anti-ThCr2Si2-type La₂BiO₂, neutral vacant lanthanum site, 25 atoms per supercell, pure elements as reference by AM05 (remark: doubtful: it includes the strain energy of another functional's geometry) → defect formation energy 7.03 eV
orthorhombic PdSi, neutral silicon-on-palladium antisite defect, supercell size: 32 atoms, chemical potential limit: Si-rich by GGA-PBE (remark: doubtful: it includes the strain energy of another functional's geometry) → defect formation energy 1.85 eV
monoclinic GaAl₂B₃N₆ [Cm, No. 8], neutral vacant boron site (site 2 of 3), 36 atoms per supercell, pure elements as reference by PBE+D3(BJ) → defect formation energy 6.72 eV
orthorhombic HfPtSi [Pnma, No. 62], neutral hydrogen interstitial, 24 atoms per supercell, pure elements as reference by PET-OMat-S (machine-learned potential) → defect formation energy 0.27 eV